{"compound": "beta-silicon nitride", "space_group": "No. 176", "system": "Pt atom occupying a Si lattice site, charge -3, spin 1/2, about C1 symmetry, nucleus: N with 2 Si at 1.66 to 1.67 Å and 1 Pt at 2.16 Å, 2.16 Å from the atom with the most spin", "method": "HSE", "principal component of A(¹⁴N) with the smallest absolute value [MHz]": 54.5, "principal component of A(¹⁴N) with the second-largest magnitude [MHz]": 54.9, "largest-magnitude principal value of the ¹⁴N hyperfine tensor [MHz]": 80.6, "core-polarization contribution to the ¹⁴N isotropic hyperfine coupling constant [MHz]": -7.78}
{"compound": "wurtzite gallium nitride", "system": "Ge atom occupying a N lattice site, charge +1, spin 1, about C3v symmetry, nucleus: N with 4 Ga at 1.92 to 1.97 Å, 3.24 Å from the atom with the most spin, mean of 6 alike", "method": "HSE", "principal component of A(¹⁴N) with the smallest absolute value [MHz]": 4.09, "principal component of A(¹⁴N) with the second-largest magnitude [MHz]": 4.10, "largest-magnitude principal value of the ¹⁴N hyperfine tensor [MHz]": 10.8, "core-polarization contribution to the ¹⁴N isotropic hyperfine coupling constant [MHz]": -2.15}
{"compound": "wurtzite aluminum nitride", "system": "vacancy–H defect pair (V_{N}–Hᵢ), charge +1, spin 1/2, about C1 symmetry, nucleus: N with 4 Al at 1.86 to 1.89 Å, 1.86 Å from the atom with the most spin, mean of 2 alike", "method": "HSE", "remark": "this charge is never the stable one", "principal component of A(¹⁴N) with the smallest absolute value [MHz]": 14.5, "principal component of A(¹⁴N) with the second-largest magnitude [MHz]": 14.7, "largest-magnitude principal value of the ¹⁴N hyperfine tensor [MHz]": 21.6, "core-polarization contribution to the ¹⁴N isotropic hyperfine coupling constant [MHz]": -1.93}
{"compound": "sinoite (disilicon dinitride oxide)", "system": "Al–vacancy defect pair (Al_{Si}–V_{O}), charge 0, spin 1/2, about C1 symmetry, nucleus: N with 3 Si at 1.71 to 1.74 Å, 1.71 Å from the atom with the most spin, the 2nd highest in isotropic coupling's size of 3 such", "method": "HSE", "remark": "this charge is never the stable one", "principal component of A(¹⁴N) with the smallest absolute value [MHz]": 14.4, "principal component of A(¹⁴N) with the second-largest magnitude [MHz]": 14.7, "largest-magnitude principal value of the ¹⁴N hyperfine tensor [MHz]": 26.2, "core-polarization contribution to the ¹⁴N isotropic hyperfine coupling constant [MHz]": -3.55}